DFT results

Formula & Space group & Method & Remark & Top optical phonon [cm-1] \\
\hline
MgRePd6 & I4mm & PET-OMat-S (machine-learned potential) & without LO-TO splitting & 241 \\